formula  symmetry  case  method  remark  calculated bandgap [eV]
Sn2InSb(110)  I-42d, No. 122  4.6 Å thick film  hybrid DFT (HSE06)  -  0.34
LaCa4Se5  -  (001) slab, thickness ≈ 15 Å, indexed as {100} in the underlying cubic cell  HSEsol+SOC  -  0.00
SnLaSe(100)  P4/nmm, No. 129  4.2 Å thick film  DFT (r2SCAN)  -  0.00
MgCsBr3  P63/mmc, No. 194  -  hybrid DFT (HSE06)  -  5.32
GaSrP(010)  Pnma, No. 62  9.1 Å thick film  HISS+SOC  doubtful: so small a gap may close between the k-points  0.08
V2W  P63/mmc  (10-10) surface, 8.5 Å film  HSE12  -  0.00
NaMoIn2F6  P4/mmm  -  DFT (LDA)  -  0.00
AuCuCs2Br6  I4/mmm, No. 139  -  DFT (PBEsol)  -  0.50